Simulation summary

Q: What does r2SCAN give for Y2AgIn3 (P3m1)?
A: The plasma frequency is 2.20 eV, the rms Fermi velocity is 5.20 ×10⁵ m/s, the resistivity times mean free path is 54.5 ×10⁻¹⁶ Ω m², the lowest plasma frequency is 1.49 eV, the highest plasma frequency is 2.49 eV and the resistivity times mean free path along best axis is 43.8 ×10⁻¹⁶ Ω m².

Task: estimate the r2SCAN result for ZrTiPdAu (P4mm).
Answer: plasma frequency 3.18 eV, rms Fermi velocity 3.71 ×10⁵ m/s, resistivity times mean free path 19.2 ×10⁻¹⁶ Ω m², lowest plasma frequency 2.67 eV, highest plasma frequency 3.41 eV and resistivity times mean free path along best axis 17.0 ×10⁻¹⁶ Ω m²

Q: What does r2SCAN give for Pt2AgB2 (I4/mmm)?
A: The plasma frequency is 5.92 eV, the rms Fermi velocity is 8.46 ×10⁵ m/s, the resistivity times mean free path is 12.5 ×10⁻¹⁶ Ω m², the lowest plasma frequency is 3.97 eV, the highest plasma frequency is 6.69 eV and the resistivity times mean free path along best axis is 9.93 ×10⁻¹⁶ Ω m².

Q: What does r2SCAN give for Sc6CP3 (P21/c)?
A: The plasma frequency is 1.90 eV, the rms Fermi velocity is 2.02 ×10⁵ m/s, the resistivity times mean free path is 29.3 ×10⁻¹⁶ Ω m², the lowest plasma frequency is 1.64 eV, the highest plasma frequency is 2.11 eV and the resistivity times mean free path along best axis is 24.1 ×10⁻¹⁶ Ω m².

Q: What does r2SCAN give for PdIrTeO6 (P-31c)?
A: The plasma frequency is 1.30 eV, the rms Fermi velocity is 1.56 ×10⁵ m/s, the resistivity times mean free path is 49.1 ×10⁻¹⁶ Ω m², the lowest plasma frequency is 1.27 eV, the highest plasma frequency is 1.32 eV and the resistivity times mean free path along best axis is 46.9 ×10⁻¹⁶ Ω m².

Task: estimate the r2SCAN result for Nb5W4 (I4/mmm).
Answer: plasma frequency 6.42 eV, rms Fermi velocity 6.28 ×10⁵ m/s, resistivity times mean free path 8.05 ×10⁻¹⁶ Ω m², lowest plasma frequency 5.86 eV, highest plasma frequency 7.40 eV and resistivity times mean free path along best axis 6.12 ×10⁻¹⁶ Ω m²

Task: estimate the r2SCAN result for BaAu2Zn9 (I41/amd).
Answer: plasma frequency 3.63 eV, rms Fermi velocity 5.31 ×10⁵ m/s, resistivity times mean free path 22.6 ×10⁻¹⁶ Ω m², lowest plasma frequency 2.71 eV, highest plasma frequency 4.01 eV and resistivity times mean free path along best axis 19.6 ×10⁻¹⁶ Ω m²

Task: estimate the r2SCAN result for SrRh2Cu4 (I4/mmm).
Answer: plasma frequency 4.23 eV, rms Fermi velocity 4.62 ×10⁵ m/s, resistivity times mean free path 13.4 ×10⁻¹⁶ Ω m², lowest plasma frequency 4.08 eV, highest plasma frequency 4.51 eV and resistivity times mean free path along best axis 12.0 ×10⁻¹⁶ Ω m²

Task: estimate the r2SCAN result for Zr2NiP (Amm2).
Answer: plasma frequency 3.24 eV, rms Fermi velocity 3.13 ×10⁵ m/s, resistivity times mean free path 15.1 ×10⁻¹⁶ Ω m², lowest plasma frequency 2.50 eV, highest plasma frequency 4.00 eV and resistivity times mean free path along best axis 10.3 ×10⁻¹⁶ Ω m²

Q: What does r2SCAN give for Ba2Pt2Au (C2/c)?
A: The plasma frequency is 2.44 eV, the rms Fermi velocity is 4.65 ×10⁵ m/s, the resistivity times mean free path is 41.7 ×10⁻¹⁶ Ω m², the lowest plasma frequency is 1.78 eV, the highest plasma frequency is 3.23 eV and the resistivity times mean free path along best axis is 26.9 ×10⁻¹⁶ Ω m².

Q: What does r2SCAN give for CaAu6In2 (C2/m)?
A: The plasma frequency is 5.30 eV, the rms Fermi velocity is 9.47 ×10⁵ m/s, the resistivity times mean free path is 17.4 ×10⁻¹⁶ Ω m², the lowest plasma frequency is 4.88 eV, the highest plasma frequency is 5.71 eV and the resistivity times mean free path along best axis is 15.0 ×10⁻¹⁶ Ω m².

Task: estimate the r2SCAN result for ZrMn4P2 (P42/mnm).
Answer: plasma frequency 2.08 eV, rms Fermi velocity 1.86 ×10⁵ m/s, resistivity times mean free path 23.7 ×10⁻¹⁶ Ω m², lowest plasma frequency 1.90 eV, highest plasma frequency 2.16 eV and resistivity times mean free path along best axis 21.8 ×10⁻¹⁶ Ω m²

Task: estimate the r2SCAN result for La4Sn2Si (C2/m).
Answer: plasma frequency 1.90 eV, rms Fermi velocity 3.19 ×10⁵ m/s, resistivity times mean free path 48.2 ×10⁻¹⁶ Ω m², lowest plasma frequency 1.33 eV, highest plasma frequency 2.45 eV and resistivity times mean free path along best axis 32.4 ×10⁻¹⁶ Ω m²

Q: What does r2SCAN give for Rh2AuSi (P4/mmm)?
A: The plasma frequency is 5.55 eV, the rms Fermi velocity is 5.75 ×10⁵ m/s, the resistivity times mean free path is 10.2 ×10⁻¹⁶ Ω m², the lowest plasma frequency is 4.27 eV, the highest plasma frequency is 6.09 eV and the resistivity times mean free path along best axis is 8.47 ×10⁻¹⁶ Ω m².

Task: estimate the r2SCAN result for Sc8NiAu2 (C2/m).
Answer: plasma frequency 1.05 eV, rms Fermi velocity 1.46 ×10⁵ m/s, resistivity times mean free path 71.8 ×10⁻¹⁶ Ω m², lowest plasma frequency 0.90 eV, highest plasma frequency 1.13 eV and resistivity times mean free path along best axis 65.6 ×10⁻¹⁶ Ω m²

Q: What does r2SCAN give for Sc2Au6Zn (P42/mnm)?
A: The plasma frequency is 4.01 eV, the rms Fermi velocity is 5.58 ×10⁵ m/s, the resistivity times mean free path is 18.4 ×10⁻¹⁶ Ω m², the lowest plasma frequency is 3.77 eV, the highest plasma frequency is 4.45 eV and the resistivity times mean free path along best axis is 16.3 ×10⁻¹⁶ Ω m².

Q: What does r2SCAN give for Co2PdSe4 (C2/m)?
A: The plasma frequency is 3.26 eV, the rms Fermi velocity is 3.74 ×10⁵ m/s, the resistivity times mean free path is 18.9 ×10⁻¹⁶ Ω m², the lowest plasma frequency is 2.28 eV, the highest plasma frequency is 3.78 eV and the resistivity times mean free path along best axis is 15.0 ×10⁻¹⁶ Ω m².

Q: What does r²SCAN+rVV10 give for La3MgN (Pm-3m)?
A: The plasma frequency is 4.25 eV, the rms Fermi velocity is 4.75 ×10⁵ m/s and the resistivity times mean free path is 13.4 ×10⁻¹⁶ Ω m².

Q: What does r2SCAN give for BaCuIn2Ge (I4mm)?
A: The plasma frequency is 4.15 eV, the rms Fermi velocity is 7.48 ×10⁵ m/s, the resistivity times mean free path is 22.9 ×10⁻¹⁶ Ω m², the lowest plasma frequency is 2.45 eV, the highest plasma frequency is 4.78 eV and the resistivity times mean free path along best axis is 17.9 ×10⁻¹⁶ Ω m².

Q: What does r2SCAN give for BaAuGe2 (Cmcm)?
A: The plasma frequency is 3.14 eV, the rms Fermi velocity is 6.30 ×10⁵ m/s, the resistivity times mean free path is 33.8 ×10⁻¹⁶ Ω m², the lowest plasma frequency is 1.03 eV, the highest plasma frequency is 4.76 eV and the resistivity times mean free path along best axis is 15.6 ×10⁻¹⁶ Ω m².

Task: estimate the r2SCAN result for Y3Pd7Au2 (R-3m).
Answer: plasma frequency 2.94 eV, rms Fermi velocity 3.83 ×10⁵ m/s, resistivity times mean free path 23.2 ×10⁻¹⁶ Ω m², lowest plasma frequency 2.72 eV, highest plasma frequency 3.35 eV and resistivity times mean free path along best axis 18.1 ×10⁻¹⁶ Ω m²

Q: What does r2SCAN give for ZrV3S6 (P6322)?
A: The plasma frequency is 0.53 eV, the rms Fermi velocity is 0.74 ×10⁵ m/s, the resistivity times mean free path is 145 ×10⁻¹⁶ Ω m², the lowest plasma frequency is 0.48 eV, the highest plasma frequency is 0.60 eV and the resistivity times mean free path along best axis is 115 ×10⁻¹⁶ Ω m².

Task: estimate the r2SCAN result for SrMg9Pd2 (I41/amd).
Answer: plasma frequency 3.92 eV, rms Fermi velocity 4.68 ×10⁵ m/s, resistivity times mean free path 16.3 ×10⁻¹⁶ Ω m², lowest plasma frequency 3.54 eV, highest plasma frequency 4.10 eV and resistivity times mean free path along best axis 15.1 ×10⁻¹⁶ Ω m²

Q: What does r²SCAN+rVV10 give for Ca3YSc3Te8 (R-3m)?
A: The plasma frequency is 2.71 eV, the rms Fermi velocity is 4.70 ×10⁵ m/s, the resistivity times mean free path is 32.9 ×10⁻¹⁶ Ω m², the lowest plasma frequency is 2.29 eV, the highest plasma frequency is 2.90 eV and the resistivity times mean free path along best axis is 29.7 ×10⁻¹⁶ Ω m².

Task: estimate the r²SCAN+rVV10 result for Cs3AgPo (P63/m).
Answer: plasma frequency 1.38 eV, rms Fermi velocity 3.58 ×10⁵ m/s, resistivity times mean free path 106 ×10⁻¹⁶ Ω m², lowest plasma frequency 0.68 eV, highest plasma frequency 2.18 eV and resistivity times mean free path along best axis 46.7 ×10⁻¹⁶ Ω m²

Q: What does r2SCAN give for HfTi2Mo (Immm)?
A: The plasma frequency is 4.11 eV, the rms Fermi velocity is 3.45 ×10⁵ m/s, the resistivity times mean free path is 10.9 ×10⁻¹⁶ Ω m², the lowest plasma frequency is 3.15 eV, the highest plasma frequency is 4.71 eV and the resistivity times mean free path along best axis is 8.14 ×10⁻¹⁶ Ω m².

Q: What does r2SCAN give for Hf3TiRu4 (Pmmm)?
A: The plasma frequency is 4.32 eV, the rms Fermi velocity is 7.72 ×10⁵ m/s, the resistivity times mean free path is 20.6 ×10⁻¹⁶ Ω m², the lowest plasma frequency is 4.25 eV, the highest plasma frequency is 4.40 eV and the resistivity times mean free path along best axis is 20.0 ×10⁻¹⁶ Ω m².

Task: estimate the r2SCAN result for Sc3RhC4 (C2/m).
Answer: plasma frequency 2.03 eV, rms Fermi velocity 3.14 ×10⁵ m/s, resistivity times mean free path 41.8 ×10⁻¹⁶ Ω m², lowest plasma frequency 1.41 eV, highest plasma frequency 2.58 eV and resistivity times mean free path along best axis 29.2 ×10⁻¹⁶ Ω m²

Q: What does r2SCAN give for Mg3CuAl3Si2 (P-62m)?
A: The plasma frequency is 4.45 eV, the rms Fermi velocity is 6.53 ×10⁵ m/s, the resistivity times mean free path is 17.4 ×10⁻¹⁶ Ω m², the lowest plasma frequency is 4.39 eV, the highest plasma frequency is 4.56 eV and the resistivity times mean free path along best axis is 16.9 ×10⁻¹⁶ Ω m².

Task: estimate the r²SCAN+rVV10 result for Ba3Ag2Zn2P4 (P-3m1).
Answer: plasma frequency 0.83 eV, rms Fermi velocity 4.24 ×10⁵ m/s, resistivity times mean free path 341 ×10⁻¹⁶ Ω m², highest plasma frequency 1.02 eV and resistivity times mean free path along best axis 228 ×10⁻¹⁶ Ω m²

Q: What does r2SCAN give for ThNi2Ge2 (I4/mmm)?
A: The plasma frequency is 4.85 eV, the rms Fermi velocity is 5.55 ×10⁵ m/s, the resistivity times mean free path is 12.1 ×10⁻¹⁶ Ω m², the lowest plasma frequency is 4.26 eV, the highest plasma frequency is 5.86 eV and the resistivity times mean free path along best axis is 9.05 ×10⁻¹⁶ Ω m².

Task: estimate the r2SCAN result for ScNi2Zn10 (Cmcm).
Answer: plasma frequency 4.09 eV, rms Fermi velocity 4.75 ×10⁵ m/s, resistivity times mean free path 15.2 ×10⁻¹⁶ Ω m², lowest plasma frequency 3.76 eV, highest plasma frequency 4.33 eV and resistivity times mean free path along best axis 14.6 ×10⁻¹⁶ Ω m²